First-principles data

Task: estimate the DFT (LDA) result for tetragonal AgCu2Sn (I-4m2, no. 119).
Answer: cell volume per atom 15 Å3/atom

Q: What does DFT-r2SCAN give for orthorhombic Si2GeP4 (Imma, no. 74)?
A: The cell volume per atom is 18 Å3/atom.

Q: What does PET-MAD-S 1.6+D3(BJ) (machine-learned potential) give for monoclinic ScInS3 (P2_1/m, no. 11)?
A: The cell volume per atom is 22 Å3/atom.

Task: estimate the DFT-HSE06 result for CdZnS2 (Pmn21).
Answer: cell volume per atom 23 Å3/atom

Task: estimate the DFT-r2SCAN result for tetragonal Ni2SnIn (P4/mmm, no. 123).
Answer: cell volume per atom 15 Å3/atom

Q: What does r2SCAN+D3(BJ) give for Bi2SnSe5 (P1)?
A: The cell volume per atom is 33 Å3/atom.

Q: What does rVV10 give for In3GaTe4 (R3m)?
A: The cell volume per atom is 36 Å3/atom.

Task: estimate the DFT (LDA) result for Sn4TiS4Se6 (P3m1) (at 4 GPa).
Answer: cell volume per atom 21 Å3/atom